We ran r2SCAN+rVV10 on the reaction C4H10N* + H2O → BuNH2 + OH* at a full inhibitor layer of butylamine (bound by BuNH2 + OH* → C4H10N* + H2O; 4.2 per nm²) on amorphous HfO2 with 6.7 OH per nm² (1.19 nm² cell) (remark: an unconfirmed saddle; one patch of a glass that a learned potential made) and found that its Bader net atomic charge of the reacting N at the saddle point is -1.29 e, its Bader net atomic charge of the reacting O at the saddle point is -1.24 e and its Bader net atomic charge of the reacting H at the saddle point is 0.60 e.

We ran r2SCAN+rVV10 on the reaction [C6H4N3]H* + HfCl4 → [C6H4N3]HfCl3* + HCl at a full inhibitor layer of benzotriazole (bound by benzotriazole → C6H5N3*; 2.0 per nm²) on clean (110) facet of W (1.48 nm² cell) (remark: an unconfirmed saddle) and found that its Bader net atomic charge of the reacting N at the saddle point is -1.38 e, its Bader net atomic charge of the reacting H at the saddle point is 0.43 e, its Bader net atomic charge of the reacting Hf at the saddle point is 2.21 e and its Bader net atomic charge of the reacting Cl at the saddle point is -0.61 e.

When the reaction Zn(C2H5)2(g) + NH2* → NH(ZnC2H5)* + C2H6(g) (exchange with a surface group; the two bonds swap partners) at a surface Ga atom on otherwise unpassivated GaN(10-10) surface (a neighbouring N bears H, 1.32 nm² cell) is calculated with r2SCAN+rVV10 (remark: the saddle covers only a later part of the step), the Bader net atomic charge on the reacting N atom, transition state is -1.39 e, the Bader net atomic charge on the reacting H atom, transition state is 0.32 e, the Bader net atomic charge on the reacting Zn atom, transition state is 0.98 e and the Bader net atomic charge on the reacting C atom, transition state is -0.37 e.

When the reaction Ru(dmbd)(CO)2* + H2 → Ru(dmbd)(CO)2(H2) (which leaves the surface) on amorphous Si3N4 with 4.3 NH2 and 4.3 NH per nm², carrying the product of Ru(dmbd)(CO)3 → Ru(dmbd)(CO)2* + CO (1.16 nm² cell) is calculated with r2SCAN+rVV10 (remark: one patch of a glass that a learned potential made; the slab has a lower form), the Bader net atomic charge of the reacting N at the saddle point is -1.61 e and the Bader net atomic charge of the reacting Ru at the saddle point is 0.79 e.

We ran r2SCAN+rVV10 on the reaction Mo(NMe2)4 → Mo(NMe2)3* + NMe2* (Mo(NMe2)4 = tetrakis(dimethylamido)molybdenum) at a full inhibitor layer of (dimethylamino)trimethylsilane (bound by SiMe3(NMe2) → SiC5H14N* + ½ H2; 2.0 per nm²), less one molecule per cell, on clean (110) facet of Mo (1.54 nm² cell) and found that its Bader net atomic charge of the reacting N at the saddle point is -1.14 e.

When the reaction [C4H12NSi]* + Ru(dmbd)(CO)3 → [C4H12NSi]Ru(dmbd)(CO)2* + CO (Ru(dmbd)(CO)3 = tricarbonyl(2,3-dimethylbutadiene)ruthenium) at a full inhibitor layer of bis(dimethylamino)dimethylsilane (bound by SiMe2(NMe2)2 + H* → SiC4H12N* + C2H7N; 2.1 per nm²) on amorphous SiO2 with 4.1 OH per nm² (1.45 nm² cell) is calculated with r2SCAN+rVV10 (remark: an unconfirmed saddle; one patch of a glass that a learned potential made; the slab has a lower form), the Bader net atomic charge of the reacting N at the saddle point is -1.46 e, the Bader net atomic charge of the reacting Ru at the saddle point is 0.86 e and the Bader net atomic charge of the reacting C at the saddle point is 1.05 e.

We ran r2SCAN+rVV10 on the reaction [C6H6N]* + Ru(tmm)(CO)3 → [C6H6N]Ru(tmm)(CO)2* + CO (Ru(tmm)(CO)3 = tricarbonyl(trimethylenemethane)ruthenium) at a full inhibitor layer of aniline (bound by aniline → C6H6N* + ½ H2; 4.5 per nm²), less one molecule per cell, on pristine TiN(100) (1.78 nm² cell) (remark: an unconfirmed saddle) and found that its Bader net atomic charge of the reacting N at the saddle point is -1.25 e, its Bader net atomic charge of the reacting Ru at the saddle point is 0.89 e and its Bader net atomic charge of the reacting C at the saddle point is 1.14 e.

We ran r2SCAN+rVV10 on the reaction [C6H5N]H* + Ru(EtCp)(NC4H4) → [C6H5N]Ru(NC4H4)* + EtCpH (Ru(EtCp)(NC4H4) = (ethylcyclopentadienyl)(pyrrolyl)ruthenium) at a full inhibitor layer of aniline (bound by aniline → C6H6N* + ½ H2; 1.9 per nm²) on clean (0001) facet of Ru (1.57 nm² cell) (remark: other bonds change too) and found that its Bader net atomic charge of the reacting N at the saddle point is -1.08 e, its Bader net atomic charge of the reacting H at the saddle point is 0.29 e, its Bader net atomic charge of the reacting Ru at the saddle point is 0.60 e and its Bader net atomic charge of the reacting C at the saddle point is -0.15 e.